Calculations on the point defect Mn_{N} in Nb4N3 (#139) (most stable of the symmetry-inequivalent sites, chemical-potential limits from the pure elements or the onset of spontaneous vacancies, other compounds neglected) with optB86b-vdW on r2SCAN geometries (remark: not checked against measurements) yield a solution energy (Nb-rich, Mn from bulk Mn) of 3.46 eV and a solution energy (N-rich, Mn from bulk Mn) of 6.15 eV. With ωB97M-V//ωB97X-D3(BJ), we obtain for gaseous La(OiPr)2 (name: diisopropoxolanthanum) (remark: not checked against measurements) an adiabatic ionization energy of 4.64 eV. With HSE06 on r2SCAN geometries, we obtain for an O atom (bonded to 2 In and 2 Ga at 1.88 to 2.65 Å) in amorphous In-Ga oxide (In:Ga = 1:5) (defect-free, quenched sample 5) (remark: such values missed their lab check; a learned potential made the glass) a quadrupole coupling C_Q of ¹⁷O of 2.57 MHz. Calculations on chlorine transfer to the surface (SiH3Cl* → SiH3* + Cl*) on tetragonal WSi2(112) with Si termination and an initial Cl adatom density of 8.0 nm⁻² (supercell area of 1.24 nm²) with harmonic transition-state theory on optB88-vdW//rev-vdW-DF2 (remark: the same calculation in rev-vdW-DF2 missed its lab check on clean surfaces' barriers; the surface itself rearranges; the layer has a lower arrangement that the search missed; may include a further rebuilding of the surface) yield a log10 of the forward rate constant in s⁻¹ (200 °C) of -12.2, a log10 of the forward rate constant in s⁻¹ (300 °C) of -8.1 and a log10 of the forward rate constant in s⁻¹ (400 °C) of -5.2. With rev-vdW-DF2, we obtain for the reaction Co(Me-amd)2(g) + 2 Al(CH3)3(g) → Co(s) + 2 Al(Me-amd)(CH3)2(g) + C2H6(g) (Me-amd: N,N'-dimethylacetamidinate) (remark: this method missed its lab check, putting depositions too far uphill) an electronic reaction energy of -4.77 eV, a reaction free energy with each gas at 1 bar (200 °C) of -4.23 eV, a reaction free energy with each gas at 1 bar (300 °C) of -4.15 eV and a reaction free energy with each gas at 1 bar (400 °C) of -4.06 eV. Calculations on Sr_{Hf}-F_{i} in monoclinic HfO2 (#14) (charge -3, atom: F with 3 Hf at 2.21 to 2.82 Å, 7 O at 2.36 to 2.75 Å and 1 Sr at 2.48 Å, part of the defect) with PBEsol ΔSCF on r2SCAN geometries (remark: such values missed their lab check, which had only other elements) yield a core-level F 1s binding-energy shift (relative to F on O's site at charge +1) of -2.31 eV. Calculations on interstitial Ag in zinc-blende ZnSe (F-43m) with DD-RSH-CAM (remark: a lower state may be missing; this method missed its lab check) yield a highest stable charge of 1 e and a lowest stable charge of 0.00 e. With HSE06 ΔSCF on r2SCAN geometries, we obtain for an O atom (of a hydroxyl; neighbours Zn at 1.96 Å (which has 4 O), In at 2.21 Å (6 O), In at 2.39 Å (6 O); H at 1.009 Å; 1.01 Å from the defect) at interstitial H (charge +1; as a hydroxyl; nearest metals Zn at 2.4 Å, In at 2.6 Å, In at 2.7 Å, In at 2.8 Å and Zn at 2.8 Å) in indium zinc oxide (amorphous, 5 In per 1 Zn) (remark: a learned potential made the glass; without the cell's charged background, about 0.2 eV higher per unit of positive charge) a core-level O 1s binding-energy shift (relative to its element's mean in the defect-free film) of 1.28 eV. With DD-RSH-CAM, we obtain for the point defect Sr_{Zn} in ZnTe a distance from the Sr atom to its nearest neighbour, Te (charge +2) of 3.23 Å, a displacement of the Sr atom from the lattice site (charge +2) of 1.38 Å, a distance from the Sr atom to its nearest neighbour, Te (charge 0) of 3.00 Å and a displacement of the Sr atom from the lattice site (charge 0) of 1.75 Å. Calculations on the point defect Zn_{Si} in zinc blende Si0.5Ge0.5 (an ordered alloy, charge 0, spin 1, about C3v symmetry, nucleus: Si with 4 Ge at 2.40 Å, 6.04 Å from the atom with the most spin, mean of 6 alike) with HSE06 (remark: probably depends on the cell's size; the isotropic part lacks core polarization) yield a principal ²⁹Si hyperfine value (smallest in size) of 0.07 MHz, a principal ²⁹Si hyperfine value (middle in size) of 0.27 MHz and a principal ²⁹Si hyperfine value (largest in size) of -3.19 MHz. With r2SCAN, we obtain for an O atom (bonded to 2 In and 1 Ga; 3.16 Å from the defect) at an O vacancy (charge +2; the missing O was bonded to 1 In and 2 Ga; nearest metals Ga at 2.6 Å, In at 2.7 Å, In at 2.9 Å, Ga at 2.9 Å and Ga at 3.5 Å) in indium gallium oxide (amorphous, 2 In per 1 Ga) (remark: not checked against measurements; a learned potential made the glass; includes a lasting rearrangement of the glass; without the cell's charged background, about 0.2 eV higher per unit of positive charge; with the core hole its sign may differ) an initial-state O 1s binding-energy shift (relative to its element's mean in the defect-free film) of -0.23 eV and an initial-state O 1s binding-energy shift (relative to the same atom without the defect) of -0.24 eV. With r2SCAN, we obtain for an O atom (bonded to 4 In; 3.06 Å from the defect) at an O vacancy holding one H (charge +1; as H on metal; the missing O was bonded to 4 In; nearest metals In at 2.0 Å, In at 2.1 Å, In at 2.2 Å, In at 2.9 Å and In at 3.5 Å) in amorphous In2O3 (a-In2O3) (remark: not checked against measurements; a learned potential made the glass; without the cell's charged background, about 0.2 eV higher per unit of positive charge; with the core hole its sign may differ) an initial-state O 1s binding-energy shift (relative to its element's mean in the defect-free film) of -0.13 eV and an initial-state O 1s binding-energy shift (relative to the same atom without the defect) of 0.05 eV. Calculations on the bimolecular gas-phase addition step HBr + OsO4 → OsO3(OH)Br with transition-state theory with Eckart tunneling on ωB97M-V//ωB97X-D3(BJ) (remark: not checked against measurements; may be far slower at low pressure) yield a log10 of the reaction probability per collision (100 °C, high-pressure limit) of -15.3, a log10 of the reaction probability per collision (200 °C, high-pressure limit) of -12.7, a log10 of the reaction probability per collision (300 °C, high-pressure limit) of -11.0 and a log10 of the reaction probability per collision (400 °C, high-pressure limit) of -9.8. Calculations on Mn_{Ga}-Sc_{Ga} in GaN (charge -1, spin 5/2, about Cs symmetry, nucleus: Ga with 4 N at 1.91 to 1.96 Å, 3.21 Å from the atom with the most spin, mean of 4 alike) with r2SCAN on HSE06 geometries yield a quadrupole coupling eQVzz/h of ⁶⁹Ga of -10.7 MHz and a net spin on the atom (in its Voronoi cell) of 0.010 electrons. With transition-state theory on rev-vdW-DF2//r2SCAN+rVV10, we obtain for the reaction Co(C5H5)(CO)* → Co(C5H5)* + CO* (further dissociation; following CoCp(CO)2 → Co(C5H5)(CO)* + CO*; the grafted Co is bonded to three Cu of the surface) on unpassivated Cu(111) surface (0.88 nm² supercell) (remark: not checked against measurements) a log10 of the rate constant of crossing the barrier in s⁻¹ (100 °C) of -1.4, a log10 of the rate constant of crossing the barrier in s⁻¹ (200 °C) of 1.7, a log10 of the rate constant of crossing the barrier in s⁻¹ (300 °C) of 3.8 and a log10 of the rate constant of crossing the barrier in s⁻¹ (400 °C) of 5.2. Calculations on the recoil ejection of OSiF2(OH) from the surface of SiO2 (α-cristobalite) (101) having 4.9 F per nm², with HF added at 3.7 per nm² (single 12.48 eV recoil event, entire OSiF2(OH) fragment knocked perpendicularly away from the surface, initially held by 1 O–Si bond with its O atom 2.60 Å lower than the highest atom, lateral cell area 1.63 nm², 0 K) with r2SCAN molecular dynamics yield a rise of the OSiF2(OH) (at 152.47 fs) of 3.50 Å, a rise of the OSiF2(OH) (at 195.97 fs) of 4.01 Å and a rise of the OSiF2(OH) (at 248.18 fs) of 4.50 Å. With r2SCAN+rVV10 + harmonic transition-state theory on rescaled r2SCAN geometries and vibrations, we obtain for interstitial N diffusion in Ni3Al (#221) (NH3 and H2 partial pressures of 1 bar each, dilute-solution approximation, compound formation neglected) (remark: not checked against measurements; run without spin, though r2SCAN would give the crystal moments) a log10 of the permeability in atoms/(m s) (100 °C) of -11.6. With LAK on r2SCAN geometries, we obtain for an O atom (bonded to 1 Ga and 2 Zn; 1.65 Å from the defect) at interstitial H (charge +1; as a hydroxyl; nearest metals Zn at 2.6 Å, In at 2.6 Å, Ga at 2.6 Å, In at 2.7 Å and Zn at 2.8 Å) in amorphous InGaZnO4 (a-InGaZnO4) (remark: such values missed their lab check; a learned potential made the glass; includes a lasting rearrangement of the glass) a quadrupole coupling C_Q of ¹⁷O of -3.12 MHz. With r2SCAN+rVV10, we obtain for P42/nmc tetragonal HfO2 containing 12.5% cerium on the metal sites (epitaxially strained to the (111) plane of the polar phase at +2% biaxial strain, in its own lowest-energy orientation, single Hf28Ce4O64 SQS) (remark: this method missed its lab check; the tetragonal cell is distorted, and is tetragonal only on average) an energy relative to the polar Pca21 film of 27.0 meV per formula unit. Calculations on a freestanding ZrO2 membrane with (101) faces and 8 cation layers, derived from the polar oIII polymorph (Pca2_1) (top and bottom surfaces each with 3 adsorbed NH3 per 37 Å² cell, polar direction c) with r2SCAN+rVV10 (remark: not checked against measurements; it may have no barrier to the lower form; only metastable) yield a change from the bulk in the spacing between cation layers 7 and 8 (counted from the polarization's positive face) of -3.4 %. Calculations on the reaction Ni(CH2CHCH)* → Ni* + CH2CHCH* on Al/Ni-terminated NiAl(110) precovered with 6.4 Al(CH3) per nm² (0.94 nm² cell) with RPBE//rev-vdW-DF2 (remark: the layer rearranges into a higher form than its reference, and a lower one may exist; it binds differently on the clean surface) yield an energy of the transition state less that on the clean surface, both relative to the gas of 0.67 eV. Calculations on the recoil ejection of H from the surface of H-terminated Si(111) (one H per surface Si) after addition of 5.2 HCl per nm² (H atom 2.27 Å below the topmost atom, with 1 H-Si bond to the surface, 4.203 eV recoil along the outward surface normal, 1.15 nm² cell, 0 K, single trajectory) with r2SCAN molecular dynamics yield a rise of the H (at 39.58 fs) of 3.55 Å and a rise of the H (at 48.86 fs) of 4.06 Å. With DD-PBE0 on HSE06 geometries, we obtain for Sc_{Si}-O_{i} in 4H-SiC (4H polytype, charge 0, spin 1/2, on the quasi-cubic site of Si, about Cs symmetry, nucleus: Sc with 1 O at 2.03 Å and 5 C at 2.08 to 2.77 Å, part of the defect, 2.42 Å from the atom with the most spin) (remark: not checked against measurements) a quadrupole coupling eQVzz/h of ⁴⁵Sc of -40.3 MHz. Calculations on a Ga atom (bonded to 4 O; 3.47 Å from the defect) at an O vacancy holding one H (charge -1; as H on metal; the missing O was bonded to 1 In and 2 Ga; nearest metals Ga at 1.7 Å, Ga at 2.1 Å, Ga at 2.5 Å, In at 3.2 Å and In at 3.4 Å) in amorphous multicomponent oxide with In, Ga and Zn cations in a mole ratio of 1:2:1 with r2SCAN (remark: such values missed their lab check; a learned potential made the glass; metals trap two of the electrons, and in HSE06 such forms are almost never as stable as charge +1; includes a lasting rearrangement of the glass) yield a quadrupole coupling C_Q of ⁷¹Ga of 17.4 MHz and a field-gradient asymmetry η of 0.23. With PBEsol ΔSCF on r2SCAN geometries, we obtain for an O atom (bonded to 3 Al at 1.80 to 1.90 Å; 3.8 Å into the amorphous Al2O3 from the electrode's outer plane) in a stack of amorphous Al2O3 sandwiched between TaN(001) electrodes (remark: atoms' shifts narrowly missed their lab check; one small model of the interface; the stack has a lower, rebuilt form; the oxide's binding energies are probably too high) a core-level O 1s binding energy (from the Fermi level, calibrated to one measured line) of 532.06 eV. Calculations on a CH3I surface species on C54-TiSi2(131) with Si and Ti in the outermost layer (axis lengths a < b < c) with RPBE//rev-vdW-DF2 (remark: the same calculation in rev-vdW-DF2 missed its lab check) yield an adsorption energy (negative if bound) of -0.45 eV and a formation energy (against CH4(g), HI(g) and H2(g)) of 0.28 eV. Calculations on an O atom (bonded to 2 In and 1 Ga at 1.88 to 2.13 Å) in amorphous multicomponent oxide with In, Ga and Zn cations in a mole ratio of 4:1:1 (undefected host, quenched structure no. 5) with r2SCAN (remark: such values missed their lab check; a learned potential made the glass) yield a quadrupole coupling C_Q of ¹⁷O of 5.47 MHz and a field-gradient asymmetry η of 0.49. With LAK on r2SCAN geometries, we obtain for Zn2SnO4 (P4122) with Hf on 6.25% of the Zn sites (1.5×10²¹ cm⁻³) (periodic array of neutral dopants, site beside 6 O, at the undoped r2SCAN lattice, site symmetry 2, no spin-orbit coupling) (remark: the same calculation in HSE06 missed its lab check; another form is close in energy, and other methods may prefer it) an optical effective mass along c (undoped host with as many electrons in rigid bands) of 0.566 m_e and an optical effective mass perpendicular to c (undoped host with as many electrons in rigid bands) of 0.579 m_e. With harmonic transition-state theory on r2SCAN+rVV10//rev-vdW-DF2, we obtain for the reaction ScCp3* → ScCp2* + (Cp)* on Al/Sc-terminated Al3Sc(111) precovered with 6.9 CH3 per nm² (2.03 nm² cell) (remark: the same calculation in rev-vdW-DF2 missed its lab check on clean surfaces' barriers; the surface itself rearranges; the layer rearranges into a higher form than its reference, and a lower one may exist; any barrier to entering the layer is left out; only an estimate, as no saddle converged; may be too fast, as any rise to the separated fragments isn't counted) a log10 of the reaction probability per collision from the gas (300 °C, if the layer doesn't block it) of -8.4. With HSE06, we obtain for Ca_{Al}-La_{Al} in corundum (Al2O3) (charge 0, spin 1/2, about C1 symmetry, nucleus: Ca with 6 O at 2.03 to 2.47 Å, part of the defect, 2.47 Å from the atom with the most spin) (remark: the isotropic part lacks core polarization) an isotropic ⁴³Ca hyperfine coupling a of 4.12 MHz and an axial ⁴³Ca hyperfine coupling b (A∥ = a + 2b) of -0.22 MHz. Calculations on the point defect Va_{N} in cubic BN (net magnetization 0 μB (q = +3), 1 μB (q = +2)) with HISS (remark: such values missed their lab check) yield an emission width at 0 K (electron capture at charge +3) of 0.71 eV. Calculations on an ordered monolayer of the carboxylic acid C11H5F17O2 (R-COOH → RCOO* + H*, R = 1H,1H,2H,2H-perfluorodecyl, H* on a surface anion) on unmodified MgO (100) surface (3.79 × 10¹⁴ molecules/cm², 2 per cell) with optB88-vdW on rev-vdW-DF2 geometries (remark: not checked against measurements) yield a reaction energy per molecule (from the uncoated surface and the gas, negative if favourable) of -2.64 eV.